DFT results

vacuum-separated ZrO2 (101) slab containing 6 cation planes and constructed from the tetragonal structure (space group P42/nmc), indexed on a 3.6 × 3.6 × 5.2 Å cell, bare, doped with 1 Ge for Zr per 45 Å² cell, dopants in the second cation layer by r2SCAN+rVV10 (remark: not checked against measurements; the k-mesh can miss a band edge) => ionization potential (IP) at the face nearest the dopants 6.92 eV, E_vac − E_VBM at the far surface 7.14 eV, electron affinity E_ea of the film face nearer the dopant atoms 2.67 eV, electron affinity of the far surface 2.89 eV, computed bandgap energy (counting any surface states) 4.25 eV
gas-phase dissociative ionization e⁻ + Rh(thd)(CO) → Rh(thd)⁺ + CO + 2 e⁻, thd: 2,2,6,6-tetramethyl-3,5-heptanedionato by B2GP-PLYP-D3(BJ)//ωB97X-D3(BJ) (remark: not checked against measurements) => thermochemical reaction threshold ΔE(0 K) 9.22 eV
bare (111)-oriented rhodium surface, Si atom (bonded to 4 O) of intact adsorbed Si(OEt)4, surface concentration Γ = 1.01 nm⁻² by r2SCAN+rVV10 => Si-O bond length (min) 1.63 angstrom, longest Si–O bond 1.64 angstrom, height along the surface normal, measured from the adsorbate-free slab's topmost heavy atom 2.9 angstrom
2H-AlN, point defect C_i, charge state -2, free-carrier scattering neglected, defect concentration 1 × 10²⁰ cm⁻³ by r2SCAN + T-matrix and Boltzmann transport (remark: this method missed its lab check on dopants that give free carriers; the defect's scattering is probably a little low) => mean phonon scattering rate at 2 THz due solely to defect-induced IFC changes 1.3 ns⁻¹, mean phonon scattering rate at 3 THz due solely to defect-induced IFC changes 7.7 ns⁻¹, mean phonon scattering rate at 4 THz due solely to defect-induced IFC changes 29 ns⁻¹, mean phonon scattering rate at 6 THz due solely to defect-induced IFC changes 170 ns⁻¹, mean phonon scattering rate at 8 THz due solely to defect-induced IFC changes 140 ns⁻¹, mean phonon scattering rate at 12 THz due solely to defect-induced IFC changes 130 ns⁻¹